First-principles data

Compound	Method	Remark	Adsorption energy from the free atom (negative if bound) [eV]
single B atom adsorbed on the pristine β-Mo2N(001) surface	r2SCAN+rVV10	not checked against measurements; the slab's magnetism may be an artefact	-7.118